MgGe$_2$TeO$_6$ (Fm$\bar{3}$m) / HSE06 / theoretical energy gap: 3.40 eV
TiTaC (R3m) / PBEsol / mean density of states in a window of roughly ±0.2 eV centred on E$_F$: 0.669 states/eV per atom / average Fermi velocity: 3.613 10⁵ m/s / direction-averaged ω$_p$: 4.583 eV / ħω_p,ab: 4.304 eV / ω$_p$ ∥ c: 5.096 eV / (ρλ)_avg over directions: 10.10 10⁻¹⁶ Ω m²
Ge2As2Te5 (P-3m1), at 2 GPa / HSE06@PBE / theoretical smallest direct gap: 0.353 eV
In2GaAs3 (Imm2), +2% biaxial strain in the (001) plane / PBE / average volume per atom: 28.0 A^3/atom
Ni2Ge (Pnma), -2.25% biaxial strain in the (001) plane / PBE / theoretical energy gap: 0.00 eV
HfNb$_2$CN$_2$ (P$\bar{3}$m1) / MACE-MPA-0 (machine-learned potential) / average volume per atom: 11.4 A^3/atom
IrNi$_3$Ge$_2$Si$_2$ (Pm) / PBEsol / ΔE$_f$: -0.50 eV per atom
CaSnZnO$_3$ (P4mm), at p = 4 GPa / rev-vdW-DF2 / relative volume variation: -9.048 %
ordered Ge$_{0.5}$Si$_{0.5}$O$_2$ (I4$_1$md), +1.5% axial strain in the [001] direction / PET-OMat-S (machine-learned potential) / elastic strain energy: 2.783 meV atom⁻¹ / uniaxial tensile stress (negative in compression): 6.648 GPa
ordered W$_{0.5}$Mo$_{0.5}$STe (Pm), +0.8% axial strain in the [010] direction / PBE+D3(BJ) / maximum distance from W to its first-shell neighbors: 2.945 Å / mean transverse strain ε$_{trans}$: -0.261 %
Nb$_3$Cr$_2$N$_5$ (C2/m) / MACE-MPA-0 (machine-learned potential) / average volume per atom: 10.2 A^3/atom
GdAg$_3$Si$_2$ (P6/mmm) / MACE-MPA-0 (machine-learned potential) / average volume per atom: 19.4 A^3/atom